Simulation summary

formula, space group, functional, reflectivity for light of wavelength 450 nm [%], reflectivity for light of wavelength 550 nm [%], reflectivity for light of wavelength 633 nm [%], reflectivity for light of wavelength 650 nm [%]
Fe2NiAl, P4/mmm, DFT (r2SCAN), 57, 52, 59, 61
Ga₂NNi₆, "P4/mmm, No. 123", DFT (r2SCAN), 44, 48, 50, 52
SrCoAl4, Pmma, DFT (r2SCAN), 53, 54, 55, 55
Ta3Mo2Pt, P4/mmm, DFT (r2SCAN), 57, 64, 65, 64
PtSiTh, "I4₁md, No. 109", DFT (r2SCAN), 43, 44, 41, 41
BaAuGe3, I4mm, DFT (r2SCAN), 56, 54, 58, 59
Ca2Tl2N, P-3m1, DFT (r2SCAN), 58, 61, 58, 60
NiP₂Pd₃, "Ibam, No. 72", DFT (r2SCAN), 40, 43, 49, 50
GePd₄Sr₂Zn₃, "P4̄m2, No. 115", DFT (r2SCAN), 56, 62, 67, 68
Ga₅Ir₂Sc₅, "Immm, No. 71", DFT (r2SCAN), 49, 50, 51, 51
CHf₃In, "Cmcm, No. 63", DFT (r2SCAN), 43, 46, 47, 46
GaLaSn₂, "P4/mmm, No. 123", DFT (r2SCAN), 67, 70, 73, 73
Al₆NiZn₂, "P6̄2m, No. 189", DFT (r2SCAN), 79, 72, 75, 75
SrMgAg2Al, I-4m2, DFT (r2SCAN), 64, 78, 83, 82
Pd₈Sb, "I4/mmm, No. 139", DFT (r2SCAN), 59, 65, 68, 68
Au₃Cu₂Pd₃, "Pmmm, No. 47", DFT (r2SCAN), 51, 58, 62, 63
KIrP, P4/nmm, r2SCAN+rVV10, 34, 23, 21, 22
calcium iridate, "P6₃22, No. 182", DFT (r2SCAN), 16, 11, 23, 29
NbCoGa5, P4/mmm, DFT (r2SCAN), 47, 49, 49, 49
IrSZr₃, "Cmcm, No. 63", DFT (r2SCAN), 45, 54, 58, 58
Pd5HgP, P4/mmm, DFT (r2SCAN), 56, 59, 59, 59
B₄Ca₂Rh₃Ru₂, "Fmmm, No. 69", DFT (r2SCAN), 37, 45, 51, 52
Ta3PtN, Cmcm, DFT (r2SCAN), 54, 57, 55, 55
Co2Se3S, C2/m, r2SCAN+rVV10, 50, 48, 48, 47
CsCo2As2, I4/mmm, DFT (r2SCAN), 37, 38, 47, 48
GaSiY, "I4₁md, No. 109", DFT (r2SCAN), 45, 54, 56, 56
Ir₃PdSc₄, "P4/mmm, No. 123", DFT (r2SCAN), 32, 51, 62, 63
Ni₄SiTb, "Cmmm, No. 65", DFT (r2SCAN), 53, 61, 63, 64
La₃P₄Ru₄, "Immm, No. 71", DFT (r2SCAN), 44, 49, 50, 51
Ni₂PtSn₆, "P3̄1m, No. 162", DFT (r2SCAN), 65, 65, 64, 65
Hf₄In₃Ti, "P4/mmm, No. 123", DFT (r2SCAN), 50, 49, 48, 49
Cu₂La₃Rh₂Si₄, "Immm, No. 71", DFT (r2SCAN), 45, 46, 53, 56